First-principles data

Task: estimate the r²SCAN result for BaAg7F12 (barium silver fluoride) in Im-3, cubic.
Answer: density 6.04 g/cm³

Task: estimate the r²SCAN result for Mg2RhIr5B2 (magnesium rhodium iridium boride) in P4/mbm, tetragonal.
Answer: mean Bader charge (Mg) 1.66 e, mean Bader charge (Rh) -0.05 e, mean Bader charge (Ir) -0.72 e and mean Bader charge (B) 0.17 e

Q: What does r²SCAN give for the 237Np Mössbauer spectrum of NpAl3 in Pm-3m?
A: The isomer shift against NpAl2 (Np) is 0.00 mm/s.

Q: What does r²SCAN give for intermetallic SrAgZn2In in Imm2, orthorhombic?
A: The electrons per atom (filled shells, Ag 4d) is 9.8, the band centre from the Fermi level (filled shells, Ag 4d) is -5.13 eV, the electrons per atom (filled shells, Zn 3d) is 10, the band centre from the Fermi level (filled shells, Zn 3d) is -7.38 eV, the electrons per atom (filled shells, In 5s) is 1.6 and the band centre from the Fermi level (filled shells, In 5s) is -5.50 eV.

Q: What does r²SCAN give for intermetallic Ta4Rh3 in P6/mmm, hexagonal?
A: The colour CIELAB (L*) is 83, the colour CIELAB (a*) is 0.00, the colour CIELAB (b*) is 1 and the colour CIELAB (C*) is 1.

Task: estimate the r2SCAN+rVV10 result for BaSnSeS in P6_3mc, hexagonal.
Answer: mean Bader charge (Ba) 1.49 e, mean Bader charge (Sn) 0.81 e, mean Bader charge (Se) -1.06 e and mean Bader charge (S) -1.24 e

Task: estimate the r2SCAN+U result for Cu2CoB2O6 in P2_1/c, monoclinic.
Answer: largest spin moment within a sphere 2.63 μB and best other order less best altermagnet -2.8 meV per magnetic atom

Q: What does r2SCAN+rVV10 give for C8H8Br2O2 in P2_1/c, monoclinic?
A: The energy of formation is -0.2 eV/atom.

Q: What does r2SCAN+rVV10 give for RbKPdSe2 (rubidium potassium palladium selenide) in Imm2, orthorhombic?
A: The electrons per atom (filled shells, Rb 4p) is 6.0, the band centre from the valence band top (filled shells, Rb 4p) is -10.94 eV, the electrons per atom (filled shells, K 3p) is 6.0, the band centre from the valence band top (filled shells, K 3p) is -14.01 eV, the electrons per atom (filled shells, Pd 4d) is 9.0 and the band centre from the valence band top (filled shells, Pd 4d) is -2.22 eV.

Task: estimate the r2SCAN+rVV10 result for LaCuSnTeSe2 in Cmcm, orthorhombic.
Answer: field gradient Vzz (La) 1.93 ×10²¹ V/m², field gradient's asymmetry (La) 0.72, quadrupole coupling size (La) 9.64 MHz, highest NQR line (La) 1.95 MHz, field gradient Vzz (Cu) 1.85 ×10²¹ V/m² and field gradient's asymmetry (Cu) 0.82

Q: What does r²SCAN give for intermetallic SrLaPt2 in Amm2, orthorhombic?
A: The electrons per atom (filled shells, La 5d) is 2.1, the band centre from the Fermi level (filled shells, La 5d) is -2.87 eV, the electrons per atom (filled shells, La 4f) is 0.2, the band centre from the Fermi level (filled shells, La 4f) is -2.50 eV, the electrons per atom (filled shells, Pt 5d) is 9.2 and the band centre from the Fermi level (filled shells, Pt 5d) is -3.07 eV.

Task: estimate the r²SCAN result for Ca2PtP (calcium platinum phosphide) in Amm2, orthorhombic.
Answer: energy of formation -1.1 eV/atom

Q: What does r2SCAN+rVV10 give for C12H10BiBr3N2 in P-1, triclinic?
A: The electron mass (at 8° from a) is 2.7 m_e, the electron mass (at 19° from the normal to the ac plane) is 5.1 m_e and the electron mass (at 12° from the normal to the ab plane) is 14 m_e.

Q: What does HSE06 give for C5H13ClN2O2S in P21/m?
A: The theoretical band gap is 6.9 eV.

Task: estimate the r²SCAN result for filled skutterudite SrRu4P12.
Answer: interband ε2 (0.5 eV) 24, interband ε2 (0.75 eV) 22, interband ε2 (1 eV) 15, interband ε2 (1.25 eV) 8.0, interband ε2 (1.5 eV) 7.2 and interband ε2 (2 eV) 4.2

Q: What does r2SCAN+rVV10 give for intermetallic Ba2CaAg3Bi4 in P-4m2, tetragonal?
A: The plasma frequency is 3.77 eV, the rms Fermi velocity is 11.0 ×10⁵ m/s, the resistivity times mean free path is 42.9 ×10⁻¹⁶ Ω m², the lowest plasma frequency is 0.47 eV, the highest plasma frequency is 4.60 eV and the resistivity times mean free path along best axis is 28.9 ×10⁻¹⁶ Ω m².

Q: What does r²SCAN give for LaPt2Ga5 in Immm?
A: The shear modulus is 44.9 GPa, the Young's modulus is 118 GPa, the Poisson ratio is 0.31, the density is 9.78 g/cm³, the hydrostatic bulk modulus is 106 GPa and the universal anisotropy index is 0.21.

Task: estimate the r²SCAN result for MgSn2F6 in P21/c.
Answer: elastic constant (C44) 12.1 GPa, elastic constant (C55) 8.4 GPa, elastic constant (C66) 7.3 GPa, elastic constant (C15) 2.2 GPa, elastic constant (C25) -0.2 GPa and elastic constant (C35) 3.2 GPa

Q: What does r²SCAN give for LiCo5S8 (lithium cobalt sulfide) in F-43m, cubic?
A: The colour CIELAB (L*) is 67, the colour CIELAB (a*) is 0.00, the colour CIELAB (b*) is -3 and the colour CIELAB (C*) is 3.

Q: What does r²SCAN give for intermetallic La3Ag2Zn2 in Immm, orthorhombic?
A: The resistivity times mean free path along worst axis is 31.7 ×10⁻¹⁶ Ω m².

Q: What does r2SCAN shifted to the HSE06 gap give for SrCaZnAsP in Cmc2_1, orthorhombic?
A: The theoretical onset above band gap is 0.29 eV, the onset of direct absorption at 10 per μm is 2.72 eV, the direct absorption at 589 nm is 2.9 per μm and the efficiency of an ideal solar cell 0.5 μm thick by direct absorption is 22.1 %.

Q: What does r2SCAN+U give for RbYPuBr6 (rubidium yttrium plutonium bromide) in P-31c, trigonal?
A: The energy above hull is 0.0 meV/atom and the density is 4.09 g/cm³.

Task: estimate the r²SCAN result for LaCrN2 (lanthanum chromium nitride) in Cmce, orthorhombic.
Answer: nearest neighbours (Cr–N) 1.87 Å and nearest neighbours (La–N) 2.43 Å

Task: estimate the r²SCAN result for MgRu4Si3 (magnesium ruthenium silicide) in P4/mmm, tetragonal.
Answer: quadrupole coupling size (Ru) 15.9 MHz and highest NQR line (Ru) 4.76 MHz

Task: estimate the r²SCAN result for ZrNb3Ga2C2 (zirconium niobium gallium carbide) in P3m1, trigonal.
Answer: volume 15 Å³/atom

Task: estimate the r²SCAN result for intermetallic CaLaMgAl in F-43m, cubic.
Answer: mean Bader basin volume (Ca) 15.9 Å³, mean Bader basin volume (La) 29.7 Å³, mean Bader basin volume (Mg) 26.1 Å³ and mean Bader basin volume (Al) 42.4 Å³

Q: What does r²SCAN give for PdPtTeO6 in P-31c?
A: The nearest neighbours (Te–O) is 1.95 Å, the nearest neighbours (Pt–O) is 2.01 Å and the nearest neighbours (Pd–O) is 2.23 Å.

As measured, MnSn2 (tetragonal, I4/mcm) has a formation enthalpy of -0.0947 eV/atom (298 K).
Task: estimate the r²SCAN result for MnSn2 (manganese distannide) in I4/mcm, tetragonal.
Answer: energy of formation 0.0 eV/atom

Q: What does r²SCAN give for intermetallic Hf3ZnAl2 in P4/mmm, tetragonal?
A: The interband ε2 (0.5 eV) is 57, the interband ε2 (0.75 eV) is 36, the interband ε2 (1 eV) is 33, the interband ε2 (1.25 eV) is 27, the interband ε2 (1.5 eV) is 19 and the interband ε2 (2 eV) is 16.

Q: What does r²SCAN give for Y2Ir3GaSi4 (yttrium iridium gallium silicide) in P-4m2, tetragonal?
A: The theoretical band gap with spin-orbit coupling is 0.00 eV.

Task: estimate the r²SCAN result for intermetallic NbSn2 in Fddd, orthorhombic.
Answer: colour CIELAB (L*) 76, colour CIELAB (a*) 1, colour CIELAB (b*) 2 and colour CIELAB (C*) 2

Task: estimate the HSE06 result for Ba2La2NiW2O12 in R-3m, rhombohedral.
Answer: theoretical band gap 4.1 eV